## Cs2Th2As3 [P-6m2]
rev-vdW-DF2 results
magnetization M: 0.00 Bohr magnetons per atom

## Ni₅SiO₇ [C2/m]
r2SCAN+U results
magnetization M: 0.00 Bohr magnetons per atom

## terbium magnesium silicide Tb₁₃Mg₄₅Si [R3m]
DFT (r2SCAN) results
remark: 4f moments left out
magnetization M: 0.00 Bohr magnetons per atom

## Ca5Al6V4O24 [I4122]
hybrid DFT (HSE06) results
magnetization M: 0.00 Bohr magnetons per atom

## Hf₁₂Be₄PbSi₈Te₄ [C2/m]
r2SCAN+rVV10 results
magnetization M: 0.00 Bohr magnetons per atom

## strontium tin antimonide Sr₅SnSb₂ [Cmcm]
HSEsol results
magnetization M: 0.00 Bohr magnetons per atom

## Ho8Ga15Sb [P-6m2]
hybrid DFT (HSE06) results
remark: 4f moments left out
magnetization M: 0.00 Bohr magnetons per atom

## orthorhombic BaF2 [Pnma]
DFT (r2SCAN) results
magnetization M: 0.00 Bohr magnetons per atom

## aluminum niobium chloride AlNbCl₈ [Cmcm]
r2SCAN+rVV10 results
magnetization M: 0.00 Bohr magnetons per atom

## CsSr₂Ni₂Ir₄Ge₂Si₂As₂ [I4/mmm]
DFT (r2SCAN) results
magnetization M: 0.00 Bohr magnetons per atom

## samarium indium sulfide Sm₃InS₆ [Pnnm]
DFT (r2SCAN) results
remark: 4f moments left out
magnetization M: 0.00 Bohr magnetons per atom

## cesium silver scandium iodide Cs₂AgScI₆ [I4/m]
DFT (r2SCAN) results
magnetization M: 0.00 Bohr magnetons per atom

## scandium carbide Sc₃C₂ [Fddd]
DFT (r2SCAN) results
remark: the magnetic order is undecided
magnetization M: 0.20 Bohr magnetons per atom

## cesium hafnium zirconium nitride CsHf₅Zr₂N₈ [R-3m]
DFT (r2SCAN) results
magnetization M: 0.00 Bohr magnetons per atom

## Hf₂N₂Po [I4/mmm]
DFT (r2SCAN) results
magnetization M: 0.00 Bohr magnetons per atom

## Zr₃Re₂Si₃C [P6₃/mcm]
DFT (r2SCAN) results
magnetization M: 0.00 Bohr magnetons per atom